Task: estimate the r2SCAN+rVV10 on rev-vdW-DF2 geometries result for an ordered monolayer of the alcohol C10H5F17O (R-OH → RO* + H*, R = 1H,1H,2H,2H-perfluorodecyl, H* on a surface anion) on adsorbate-free wurtzite-structure ZnO(10-10) (remark: this kind of calculation missed its lab check; at one density or more, protons moved, so the layer isn't quite the equation's product).
Answer: optimal packing density among 1.99, 2.39 and 2.98 (lowest energy per molecule) 1.99 molecules/nm²

Q: What does LDA + Kubo-Greenwood on PBEsol geometries give for randomly distributed Ti_Al substitutional defects in Al (Fm-3m) (5.8 defects per 100 lattice sites, static lattice, directionally averaged)?
A: The residual electrical resistivity is 32.5 μΩ cm and the concentration-normalised residual resistivity of the defects is 5.6 μΩ cm per % of sites.

Q: What does HSE06 give for Ga_{Hf}-Ta_{Hf} in ordered Hf₀.₅Zr₀.₅O₂ (Pc) (polar orthorhombic phase, Hf and Zr in alternate (001) planes, charge +1, spin 1/2, about C1 symmetry, nucleus: O with 1 Hf at 2.03 Å, 1 Ga at 2.04 Å and 1 Zr at 2.16 Å, 2.53 Å from the atom with the most spin) (remark: a lower, rearranged state exists)?
A: The N_p↑ − N_p↓ in the atom's PAW sphere is 0.085 electrons.

Task: estimate the PBEsol result for the band of the umbrella of CH3 bonded to Ir (one mode per cell) at the reacting site after the step GaMe3 → GaMe2* + Me* on Ir(111) with no preadsorbed species (simulation cell of 1.0 nm²) (remark: such values missed their lab check in r2SCAN+rVV10; the product may have lower forms).
Answer: harmonic vibrational frequency 1145 cm-1

Q: What does HSE06-D3(BJ)//r2SCAN+rVV10 give for the etch step (*N)SiF3 + ClF3(g) → *N(ClF2) + SiF4(g) (ClF3 breaking the last Si-N back bond; once the site has reacted with 2 HF) on a-Si₃N₄ with coverages of 4.3 nm⁻² for F and 4.3 nm⁻² for NH (Si center with bond distances of 1.57, 1.58 and 1.58 Å to F and 1.67 Å to N before reaction, 1.67 Å bond cleaved, 1.16 nm² simulation cell) (remark: not checked against measurements; its edge-sharing tetrahedra may be unusually reactive; one patch of a glass that a learned potential made; one site of one small amorphous model; the surface is metastable, as it has a lower form)?
A: The reaction energy ΔE_r (free reactants → free products) is -1.91 eV.

Task: estimate the harmonic transition-state theory on RPBE//rev-vdW-DF2 result for C₂H₆(ads) → C₂H₅(ads) + H(ads) on RuAl(110) with mixed Al/Ru termination.
Answer: log10 of the reverse rate constant in s⁻¹ at 300 °C, per site at unit coverages 8.9 and base-10 logarithm of the reactive sticking coefficient at 300 °C -9.3

Task: estimate the r²SCAN result for an O atom (bonded to 3 In and 1 Ga; 3.28 Å from the defect) at interstitial H (charge -1; as H on metal; nearest metals In at 1.9 Å, In at 2.0 Å, Zn at 2.7 Å, Ga at 2.9 Å and In at 3.4 Å) in a-In–Ga–Zn–O with cation ratio In:Ga:Zn = 3:1:1 (remark: not checked against measurements; a learned potential made the glass; usually not the lowest form at this charge; without the cell's charged background, about 0.2 eV higher per unit of positive charge; with the core hole its sign may differ).
Answer: initial-state chemical shift of the O 1s binding energy from its mean in the defect-free film 0.18 eV and O 1s binding energy shift in the initial-state approximation, relative to the same atom without the defect -0.03 eV

Q: What does optB88-vdW//rev-vdW-DF2 give for the reaction Co(iPr-amd)2* → Co(CH3CH(CH3)NC(CH2)NCH(CH3)CH3)(iPr-amd)* + H* on Si-terminated CoSi2(111) precovered with 0.7 iPr-amd per nm² (1.49 nm² cell, iPr-amd: N,N'-diisopropylacetamidinate) (remark: the same calculation in rev-vdW-DF2 missed its lab check on clean surfaces' barriers; the barrier may be far too high, as the path may not begin at the reactant's lowest pose; the clean surface was searched harder than the layer; it binds differently on the clean surface)?
A: The TS energy shift, covered minus clean surface, gas-referenced is 1.62 eV.

Q: What does r2SCAN+rVV10 give for the reaction O-Ga(NMe2)2* + H2O → O-Ga(NMe2)(OH)* + HNMe2 (co-reactant's ligand exchange; following O-H* + Ga(NMe2)3 → O-Ga(NMe2)2* + HNMe2; the grafted Ga is bonded to one O and one OH of the surface) on α-cristobalite SiO2(101) with 4.9 single silanols per nm² (1.63 nm² cell)?
A: The E_HOMO − E_vac of the slab after the reaction step with any gaseous product removed is -6.26 eV, the E_LUMO of the reacted slab vs. vacuum (any gas-phase product removed) is -1.41 eV and the outward dipole moment change Δμ per cell after the reaction step, relative to the surface before it, excluding any gas-phase product is -0.06 e Å.

Q: What does r2SCAN+rVV10 give for antipolar orthorhombic (Pbca) HfO2 with Sc on 6.25% of the cation sites and compensating vacancies on 1.56% of the O sites (clamped to the polar phase's (001) plane at 0% biaxial strain, in its own lowest orientation, one quasi-random Hf30Sc2O63 cell) (remark: not checked against measurements)?
A: The calculated band gap (counting any defect levels) is 4.0 eV.

Task: estimate the r²SCAN result for ZrC (Fm-3m) (shear plane (001), shear direction [110], remaining stresses zero).
Answer: shortest Zr–C bond length at peak stress among bonds present in the unstrained crystal 2.33 angstrom and longest Zr-C distance at maximum stress among pairs that are neighbours in the undeformed lattice 2.48 angstrom

Task: estimate the rev-vdW-DF2 result for the transition-state structure for B diffusing into the Cu(110) slab (boron coverage 1.8 nm⁻², connecting the most favorable sites at most 2.15 Å and 2.15–4.3 Å beneath the surface).
Answer: lower of the two B vibrational frequencies perpendicular to the path (host atoms fixed) 389 cm-1 and wavenumber ν̃ of the higher of two localised B modes across the path in a static lattice 669 cm-1

Q: What does r2SCAN+rVV10 give for Au on Al's site in In3AlAs4 (P-43m) (an ordered alloy) (remark: the spin is unsure)?
A: The no. of unpaired electrons for defect charge -1 is 1, the no. of unpaired electrons for defect charge -2 is 0.0 and the local magnetic moment on the Au atom in charge state -1, within its PAW sphere is 0.17 μB.

Q: What does LDA on r2SCAN+rVV10 geometries give for a free-standing (101) slab of polar orthorhombic (Pca21) HfO₂ with 8 cation layers (polar axis [001], NH occupying surface O sites at a coverage of 1 per 36 Å² on each face) (remark: not checked against measurements; includes the effect of the field from its faces' net charge; the bare film is only metastable; it may have no barrier to the lower form; only metastable)?
A: The E_sub per O replaced by NH (referenced to the clean slab, NH₃ consumed, H₂O formed, negative if favored) is 0.792 eV.

Q: What does rev-vdW-DF2//r2SCAN+rVV10 give for the reaction CH3* + H* → CH4(g) (recombinative desorption) at neighbouring atoms of two dimers in one row (Ge-CH3 and Ge-H) on otherwise clean Ge(001)-2×1 (2.56 nm² cell) (remark: not checked against measurements)?
A: The ΔE_rxn (separated products) is 0.33 eV, the pre-desorption reaction energy (to adsorbed products) is 0.31 eV and the desorption energy of the volatile product is 0.02 eV.

Q: What does PBEsol on HSE06 geometries give for N_{B}-O_{N} in h-BN (P6₃/mmc) (at the measured lattice, charge 0, spin 1/2, about Cs symmetry, nucleus: B with 1 O at 1.37 Å and 2 N at 1.43 to 1.45 Å, 2.9 Å from the atom with the most spin, mean of 2 alike)?
A: The ¹¹B Fermi contact term A_iso is 0.15 MHz, the dipolar hyperfine coupling T of ¹¹B (A∥ = a_iso + 2T) is 0.55 MHz, the ¹¹B quadrupolar coupling constant C_Q is 3.39 MHz and the Voronoi spin population of the atom is 0.004 electrons.